Computed values

## P substituting for Ni at the Σ5 (310)[001] symmetric tilt grain boundary in fluorite NiSi2, substituting for Ni 3.0 Å from the boundary plane, one solute atom per 0.92 nm²
DFT (r2SCAN) results
remark: not checked against measurements
E$_{seg}$ vs. substitutional solute in bulk NiSi$_2$ (E$_{seg}$ < 0: segregation favored): -0.11 eV